Simulation summary

Rh (Fm-3m, no. 225), under uniaxial compression along [100], all other stress components relaxed by r2SCAN -> compressive Cauchy stress at a compressive strain of 0.8% 2.67 GPa, compressive Cauchy stress at a compressive strain of 2% 6.69 GPa, compressive Cauchy stress at a compressive strain of 4% 13.3 GPa, compressive Cauchy stress at a compressive strain of 6% 19.5 GPa, compressive Cauchy stress at a compressive strain of 8% 25.1 GPa, compressive Cauchy stress at a compressive strain of 10% 29.6 GPa